{"formula": "rhombohedral ordered InP₀.₅Sb₀.₅", "sg": "R3̄m", "xc": "PET-OMat-S (machine-learned potential)", "formation energy per atom [eV per atom]": 0.02}